{"compound": "AlLaO₆P₂", "space_group": "R3̄m, rhombohedral", "system": "with the lattice vectors of LaAlB₂O₆", "method": "DFT (PBEsol)", "average nearest-neighbour interatomic distance [Å]": 1.722, "⟨d⟩ from the P site to its 3 NNs [Å]": 1.574}
{"compound": "Ga₂SSe₂", "space_group": "R3m, rhombohedral", "method": "vdW-DF-cx", "VRH Poisson's ratio": 0.308}
{"compound": "TiRu2Al5", "space_group": "Pmmm", "method": "DFT (r2SCAN)", "calculated band gap [eV]": 0.00}
{"compound": "AgCuLa₄Ni₈Sb₆", "space_group": "I4̄2m, tetragonal", "method": "DFT (PBEsol)", "E_form [eV per atom]": -0.66}
{"compound": "Cs₂Cu₂HfSe₄", "space_group": "P1, triclinic", "method": "DFT (r2SCAN)", "E_form [eV per atom]": -1.07}
{"compound": "AgSiY", "space_group": "P6̄2m, hexagonal", "system": "with the lattice vectors of LuAgSi", "method": "DFT (LDA)", "DOS within ~0.2 eV of EF [states/eV per atom]": 0.166}
{"compound": "GeN₂Ti₃", "space_group": "P6₃/mmc, hexagonal", "system": "(112̄0) biaxial strain, ε = -0.75%", "method": "DFT (r2SCAN)", "ε⊥ (normal to the (112̄0) plane) [%]": 0.557}
{"compound": "BrH₂La", "space_group": "R3̄m, rhombohedral", "method": "r²SCAN+D3(BJ)", "elastic stiffness c33 [GPa]": 37.36, "elastic stiffness c44 [GPa]": 9.62, "VRH Poisson's ratio": 0.243}
{"compound": "beta-dichromium nitride", "method": "LDA (VWN)", "DOS within ~0.2 eV of EF [states/eV per atom]": 1.036}
{"compound": "Mo5Cr", "space_group": "C2/m", "system": "-0.5% uniaxial strain along [010]", "method": "DFT (r2SCAN)", "a [Å]": 9.835, "lattice parameter b [Å]": 3.096, "cell length c [Å]": 6.221, "calculated density [g/cm³]": 9.824, "average nearest-neighbour interatomic distance [Å]": 2.666, "minimum first-shell distance around Cr [Å]": 2.657}
{"compound": "NbNi₂", "space_group": "P6₃/mmc, hexagonal", "method": "DFT (PBEsol)", "calculated band gap [eV]": 0.00}
{"compound": "S₄Se₂TaTi₂", "space_group": "P3m1, trigonal", "method": "r²SCAN-L", "DOS within ~0.2 eV of EF [states/eV per atom]": 0.563}
{"compound": "Al₄SiSnTe₂", "space_group": "I4̄, tetragonal", "system": "with the lattice vectors of Al₄SnSiSe₂", "method": "DFT (PBEsol)", "calculated band gap [eV]": 0.62}
{"compound": "Co₄Ni₃Ti", "space_group": "I4/mmm, tetragonal", "system": "P = 9 GPa", "method": "DFT (PBEsol)", "DOS within ~0.2 eV of EF [states/eV per atom]": 1.327, "spin polarization near the Fermi level [%]": -71.86, "max. atomic spin moment ms [μ_B]": 1.127}
{"compound": "Au₂CoGeS₄", "space_group": "Pmn2₁, orthorhombic", "system": "FM", "method": "DFT (PBEsol)", "volume [Å³/atom]": 19.4}
{"compound": "InO₆ScY₂", "space_group": "R3̄, rhombohedral", "method": "MN15-L", "onset of the high-absorption region (α ≥ 10/μm) [eV]": 5.599, "R(589 nm) [%]": 11.11, "index of refraction n for 589 nm light": 2.000, "optical constant k at λ = 589 nm": 0.000, "index of refraction n for 193 nm light": 2.840, "optical constant k at λ = 193 nm": 0.761}
{"compound": "CdI2-type tin(IV) selenide", "system": "(101̄0) biaxial strain, ε = +1.5%", "method": "CHGNet 0.3.0+D3(BJ) (machine-learned potential)", "strain energy Es [meV atom⁻¹]": 0.466, "average in-plane normal stress (+ tensile, − compressive) [GPa]": 0.248}
{"compound": "Ca₃GeNi₇Si", "space_group": "R3̄m, rhombohedral", "system": "R3̄m ordering, 100% unlike pairs", "method": "PET-OMat-S (machine-learned potential)", "E_form [eV per atom]": -0.37}
{"compound": "C8H12N4", "space_group": "P-1", "system": "at 2 GPa", "method": "HSE06+D3(BJ)", "remark": "without LO-TO splitting", "ω_max(Γ) [1/cm]": 3213}
{"compound": "B₂Fe₃", "space_group": "P4/mbm, tetragonal", "system": "P = 6 GPa", "method": "DFT (PBEsol)", "DOS within ~0.2 eV of EF [states/eV per atom]": 0.824, "spin polarization near the Fermi level [%]": -26.37, "max. atomic spin moment ms [μ_B]": 1.745}
{"compound": "CaSeO4", "space_group": "I41/a", "system": "on the lattice of CaMoO4", "method": "DFT (LDA)", "remark": "doubtful", "mh* (harmonic average over directions) [m₀]": 2.801}
{"compound": "GeSe2", "space_group": "I-42d", "system": "+2.4% biaxial strain in the (001) plane, other dimensions held", "method": "rVV10", "remark": "doubtful: it relaxed to a cell whose proportions differ from the given one's by over 8%", "effective mass of electrons [m₀]": 0.20}
{"compound": "In5Ga3As8", "space_group": "C2/m", "method": "DFT (PBEsol)", "bulk modulus B0 [GPa]": 75}
{"compound": "R-niobium(V) oxide", "method": "B3LYP", "calculated band gap [eV]": 4.12, "lab value": "Nb2O5 (amorphous): band gap = 3.4 eV"}